According to r²SCAN+rVV10, monoclinic C₃H₄N₄O₂ in P2₁/c has a N 2p orbital occupancy per atom of 3.3 and a VBM-referenced center of mass of the occupied N 2p partial DOS of -4.29 eV.

According to r²SCAN shifted to the HSE06 gap, orthorhombic lithium yttrium zirconium oxide Li₃Y₃ZrO₈ in C222 has a static index of refraction (electronic only) of 1.84, an ε_inf of 3.40, a n(589 nm) of 1.87, a double refraction at long wavelengths of 0.006, a birefringence at 589 nm of 0.007 and a νd of 44.

At the r2SCAN level, ScMn11B in P1 shows a Sc 3d orbital occupancy per atom of 1.9, an occupied Sc 3d band center relative to the Fermi level of -1.86 eV, a Mn 3d orbital occupancy per atom of 5.6, an occupied Mn 3d band center relative to the Fermi level of -3.20 eV, a B 2p orbital occupancy per atom of 3.1 and an occupied B 2p band center relative to the Fermi level of -3.41 eV.

According to r²SCAN shifted to the HSE06 gap + SOC, monoclinic calcium cadmium iodide CaCdI₄ in C2/m has a n(589 nm) nearly ⊥ bc of 2.16, a refractive index (589 nm, 5° from c) of 2.20 and a real part of the refractive index for E ∥ b at 589 nm of 2.20.